{"compound": "B2Mo2V", "space_group": "P4/mbm, #127", "system": "(101) face, t_film = 9.6 Å", "method": "r2SCAN+SOC", "electronic density of states near the Fermi level (within about 0.2 eV) [states/eV per atom]": 0.508}
{"compound": "LaSi4Sr", "space_group": "I-4m2, #119", "system": "(100) face, t_film = 8.7 Å", "method": "r2SCAN meta-GGA", "surface energy γ [J/m²]": 1.01}
{"compound": "Al5Ni2Ta", "space_group": "I4/mmm, #139", "system": "(100) face, t_film = 9.8 Å", "method": "DFT-LDA", "remark": "doubtful: it includes the strain energy of another functional's geometry", "surface energy γ [J/m²]": 2.09}
{"compound": "SnZr8", "space_group": "I4/mmm, #139", "system": "(110) face, t_film = 6.8 Å", "method": "DFT (PBEsol)", "WF [eV]": 4.04}